Calculated properties

formula, symmetry, method, result
Ba₂YO₃F, #129, r2SCAN, nearest neighbours (Y–O) 2.18 Å; nearest neighbours (Ba–O) 2.50 Å; nearest neighbours (Y–F) 2.53 Å; nearest neighbours (Ba–F) 2.66 Å
Sr₂Zr₂Sb₂OF₂, #139, r2SCAN, nearest neighbours (Zr–O) 2.18 Å; nearest neighbours (Sr–F) 2.52 Å; nearest neighbours (Zr–Sb) 3.03 Å
Y₁₁Ni₄Zn₉, #65, r2SCAN, nearest neighbours (Y–Ni) 2.68 Å; nearest neighbours (Zn–Zn) 2.78 Å; nearest neighbours (Ni–Zn) 2.80 Å; nearest neighbours (Y–Zn) 3.02 Å
RbHg₂InF₈, #2, r2SCAN, nearest neighbours (In–F) 2.04 Å; nearest neighbours (Hg–F) 2.09 Å; nearest neighbours (Rb–F) 2.71 Å
SrY₅, #8, r2SCAN, nearest neighbours (Y–Y) 3.51 Å; nearest neighbours (Sr–Y) 3.62 Å
Mn3Pd20P6, Fm-3m, r2SCAN, nearest neighbours (Pd–P) 2.34 Å; nearest neighbours (Mn–Pd) 2.74 Å
PtZn2In, P63/mmc, r2SCAN, nearest neighbours (Pt–Zn) 2.57 Å; nearest neighbours (Pt–In) 2.61 Å
K2Pu2F7, Cmmm, r2SCAN, nearest neighbours (Pu–F) 2.38 Å; nearest neighbours (K–F) 2.55 Å
Ba₂Ir₄GaGe₄, #63, r2SCAN, nearest neighbours (Ir–Ge) 2.37 Å; nearest neighbours (Ir–Ga) 2.64 Å; nearest neighbours (Ba–Ge) 3.39 Å
Ba4AgZn, P4/mmm, r2SCAN+rVV10, nearest neighbours (Ba–Zn) 3.47 Å; nearest neighbours (Ba–Ag) 3.48 Å
LiCuThS₃, #63, r2SCAN, nearest neighbours (Cu–S) 2.29 Å; nearest neighbours (Th–S) 2.77 Å; nearest neighbours (Li–S) 2.83 Å
K₂InMoF₆, #59, r2SCAN+U, nearest neighbours (Mo–F) 2.02 Å; nearest neighbours (In–F) 2.34 Å; nearest neighbours (K–F) 2.64 Å